Simulation summary

SiH$_{4}$* → SiH$_{3}$* + H* over RuSi(110) in the CsCl structure type, Ru/Si-terminated, carrying 2.1 TMM/nm², 0.97 nm² cell, tmm: trimethylenemethane by rev-vdW-DF2 (remark: not checked against measurements; it may split as it lands) -> reaction energy with each species adsorbed separately -0.16 eV
the reaction HCOOH* → HCOO* + H* on Ir(111) precovered with 2.9 PF3 per nm², 1.03 nm² cell by rev-vdW-DF2 (remark: not checked against measurements) -> reaction energy with each species adsorbed separately -0.55 eV
the reaction SiH3CH3* → CH3* + SiH3* on Si-terminated C54-TiSi2(111) precovered with 3.7 N(CH3)2 per nm², 1.36 nm² cell by optB88-vdW//rev-vdW-DF2 (remark: not checked against measurements) -> reaction energy with each species adsorbed separately 0.48 eV
CH$_{2}$CCHCC(ads) → CH$_{2}$CCH(ads) + C2(ads) on η2-phase CuAl(001), Al/Cu-terminated, Miller indices referred to axes b < c < a by rev-vdW-DF2 (remark: not checked against measurements) -> reaction energy with each species adsorbed separately 0.76 eV
otherwise clean (110)-oriented GaSb surface, reaction PH2* + H* → PH* + H2(g) (elimination from an adsorbed fragment; the group's H leaves with the other site's H) at two bonded surface atoms (Ga-PH2 and Sb-H), 1.58 nm² surface cell by rev-vdW-DF2//r2SCAN+rVV10 (remark: not checked against measurements) -> reaction energy ΔE$_{r}$ to the isolated products 0.33 eV, pre-desorption reaction energy (to adsorbed products) 0.29 eV, energy of desorption of the gaseous product 0.04 eV
(110)-oriented GaP surface, otherwise free of adsorbates, reaction CH3* + H* → CH4(g) (recombinative desorption) at two bonded surface atoms (Ga-CH3 and P-H), 1.25 nm² supercell by HSE06-D3(BJ)//r2SCAN+rVV10 (remark: not checked against measurements) -> reaction energy ΔE with the products at infinite separation 0.24 eV, energy of reaction to the adsorbed products, without desorption 0.01 eV, volatile by-product desorption energy 0.23 eV
Ge(110) with one F bonded to every outermost Ge atom, etch step F(g) → F (on the site's own Ge), with the surface's Ge-Ge (the named bond) parted (the first reaction of F• near the Ge-Ge chain bond of (*Ge)(*GeF)GeF2; once the site has reacted with 1 F2), 1.36 nm² surface cell by RPBE//r2SCAN+rVV10 (remark: not checked against measurements) -> energy of reaction, separated reactants to product -2.78 eV
reaction ScCp2* → Sc(cyclo[CCHCHCHCH])(Cp)* + H* on Sc/Si-terminated ScSi(010) (axes c < a < b) by optB88-vdW//rev-vdW-DF2 (remark: this method puts whole depositions too far uphill) -> reaction energy with each species adsorbed separately -0.33 eV
the reaction N2* → 2 N* on Si-terminated tetragonal WSi2(112) precovered with 14.5 Si per nm², 1.24 nm² cell by rev-vdW-DF2 (remark: not checked against measurements; the surface itself rearranges; the layer rearranges into a lower form than its reference; an adsorbed state may be short-lived; the search may have missed a lower arrangement of the layer) -> reaction energy with each species adsorbed separately -3.13 eV
Ta(110) with 3.3 F per nm² on its terrace, etch step *TaOF + *F → TaOF2(g) (the Ta is an adatom, and takes F from the terrace), 1.23 nm² cell by r2SCAN+rVV10 (remark: not checked against measurements; its electronic state is in doubt) -> energy change of the surface reaction up to the adsorbed products, without desorption 0.89 eV
Si(001)-(2×1) with SB steps having rebonded edges and H passivation away from the reaction site, reaction Br* + H* → HBr(g) (recombinative desorption) at the two atoms of the upper terrace's last dimer (Si-Br and Ge-H), 4.73 nm² surface cell by HSE06-D3(BJ)//r2SCAN+rVV10 with a CCSD(T) cluster correction (remark: not checked against measurements) -> reaction energy ΔE$_{r}$ to the isolated products 2.67 eV
the reaction HCOOH* → HCO* + OH* on Rh(111) precovered with 2.5 Me-amd per nm², 1.57 nm² cell, Me-amd: N,N'-dimethylacetamidinate by optB88-vdW//rev-vdW-DF2 (remark: not checked against measurements) -> reaction energy with each species adsorbed separately -0.02 eV